Simulation summary

At the EAM (force field) level, a (100)-oriented surface of Ti2Ni2CuAl5 (space group P4/mbm, no. 127) (4.3 Å thick) shows a surface energy γ of 1.27 J/m2.

According to BEEF-vdW, the (010) surface of AuCu4 (space group Immm) (7.1 Å film) (remark: doubtful: it includes the strain energy of another functional's geometry) has a surface energy γ of 1.26 J/m2. Experiment gives Cu0.8Au0.2 (alloy) a mean surface energy of 1.16 J/m² (1123 K).

At the r2SCAN level, a (110)-oriented surface of CaLaZnIn (space group F-43m, no. 216) (8.0 Å thick) shows a surface energy γ of 0.79 J/m2.

At the r2SCAN+D3(BJ)-ATM level, a (100)-oriented surface of CdZn4S2Se3 (space group Imm2, no. 44) (7.9 Å thick) (remark: doubtful: it includes the strain energy of another functional's geometry) shows a surface energy γ of 0.53 J/m2.

At the LDA level, the (001) surface of Fe2Ir (space group C2/m) (17.5 Å film) (remark: doubtful: it includes the strain energy of another functional's geometry) shows a surface energy γ of 3.17 J/m2.

According to PBEsol, a (110)-oriented surface of Ca2ZnO3 (space group Cmc21, no. 36) (11.2 Å thick) (remark: doubtful: the cells may differ in a second way, such as a distortion that only some of them made, so their differences needn't come from the stated change) has a surface energy γ of 1.29 J/m2.

According to mBEEF, a (0001)-oriented surface of Pd2Sn3 (space group P63/mmc, no. 194) (6.5 Å thick) has a surface energy γ of 0.82 J/m2.

At the PET-OMat-S (machine-learned potential) level, a (001)-oriented surface of AuZn (space group P213, no. 198) (10.0 Å thick) shows a surface energy γ of 0.67 J/m2.

At the r2SCAN level, the (101) surface of NiCu4Al5 (space group P4/mmm) (11.6 Å film) shows a surface energy γ of 1.60 J/m2.

According to r2SCAN, a (110)-oriented surface of YNb2Ru3 (space group P4/mmm, no. 123) (8.9 Å thick) has a surface energy γ of 1.95 J/m2.

According to SOGGA, a (110)-oriented surface of WCo2Al (space group P4/mmm, no. 123) (3.8 Å thick) (remark: doubtful: it includes the strain energy of another functional's geometry) has a surface energy γ of 3.13 J/m2.

At the HSE06 level, a (110)-oriented surface of Au3Sn2Bi2 (space group C2/m, no. 12) (4.0 Å thick) (remark: doubtful: it includes the strain energy of another functional's geometry) shows a surface energy γ of 0.40 J/m2.

According to PBEsol, the (10-10) surface of Pb4S2SeTe (space group R-3m) (6.2 Å film) has a surface energy γ of 0.44 J/m2.

According to HSE06, a (101)-oriented surface of Pd5Zn4Al (space group P4/mmm, no. 123) (9.0 Å thick) (remark: doubtful: it includes the strain energy of another functional's geometry) has a surface energy γ of 1.59 J/m2.

According to EAM (force field), the (001) surface of Pd4Au (space group Immm) (6.9 Å film) has a surface energy γ of 1.75 J/m2.

At the PBEsol level, a (100)-oriented surface of TiTaNb (space group I4mm, no. 107) (6.5 Å thick) (remark: doubtful: the cells may differ in a second way, such as a distortion that only some of them made, so their differences needn't come from the stated change) shows a surface energy γ of 2.32 J/m2.

At the SCAN+rVV10 level, a (11-20)-oriented surface of NaIrS2 (space group P-3m1, no. 164) (3.6 Å thick) (remark: doubtful: it includes the strain energy of another functional's geometry) shows a surface energy γ of 1.09 J/m2.

At the PBEsol level, the (110) surface of Fr2KYBr6 (space group Fm-3m) (12.4 Å film) shows a surface energy γ of 0.12 J/m2.

At the EAM (force field) level, the (110) surface of CoPt8 (space group I4/mmm) (17.5 Å film) shows a surface energy γ of 2.28 J/m2.

According to PBEsol, the (101) surface of La5Cu4Zn (space group P4/mmm) (14.1 Å film) has a surface energy γ of 1.05 J/m2.

At the PBEsol level, a (100)-oriented surface of arsenopyrite-type FeAsSe (10.7 Å thick) shows a surface energy γ of 1.16 J/m2.

According to HSEsol, a (010)-oriented surface of ScZrCoSi2 (space group C2/m, no. 12) (7.7 Å thick) (remark: doubtful: it includes the strain energy of another functional's geometry) has a surface energy γ of 2.63 J/m2.

At the SG4 level, a (10-10)-oriented surface of Ta2CoAl3 (space group P63/mmc, no. 194) (13.2 Å thick) (remark: doubtful: it includes the strain energy of another functional's geometry) shows a surface energy γ of 2.35 J/m2.

According to PBEsol, a (0001)-oriented surface of Nb3C2 (space group R-3c, no. 167) (12.5 Å thick) has a surface energy γ of 3.51 J/m2.

According to HSE12s, a (10-11)-oriented surface of AuAg4 (space group R-3m, no. 166) (7.4 Å thick) (remark: doubtful: it includes the strain energy of another functional's geometry) has a surface energy γ of 0.87 J/m2.

At the PBEsol level, a (001)-oriented surface of NaAg2Cl3 (space group I4/mmm, no. 139) (16.4 Å thick) shows a surface energy γ of 0.20 J/m2.

According to TM, the (010) surface of B4NP2As (space group Cm) (6.1 Å film) (remark: doubtful: it includes the strain energy of another functional's geometry) has a surface energy γ of 0.64 J/m2.

According to PET-OMat-S (machine-learned potential), the (11-20) surface of InAl3As3Sb (space group P3m1) (4.2 Å film) has a surface energy γ of 0.44 J/m2.

According to PET-OMat-S (machine-learned potential), a (10-10)-oriented surface of Nb6C5N (space group P-31m, no. 162) (9.2 Å thick) has a surface energy γ of 3.03 J/m2.

According to SCAN+rVV10, a (001)-oriented surface of TaVSi (space group Pnma, no. 62) (15.7 Å thick) (remark: doubtful: it includes the strain energy of another functional's geometry) has a surface energy γ of 3.23 J/m2.

According to SOGGA, a (100)-oriented surface of MoAl (space group P4/nmm, no. 129) (4.8 Å thick) has a surface energy γ of 2.96 J/m2.

At the HSE06 level, a (10-10)-oriented surface of Sc3CuZn3Si2 (space group P-62m, no. 189) (22.1 Å thick) (remark: doubtful: it includes the strain energy of another functional's geometry) shows a surface energy γ of 1.74 J/m2.